Calculated properties

1. TiCu3O4 (P2/m), at 3 GPa: r²SCAN computed bandgap 0.41 eV [lab value: TiCu3O4 (phase not stated) at ambient pressure: optical gap 2.15 eV (powder, Tauc plot with exponent 1/2, UV-Vis DRS Tauc plot)]
2. K2S (Pnma, orthorhombic): mBJ computed E_g^dir 4.853 eV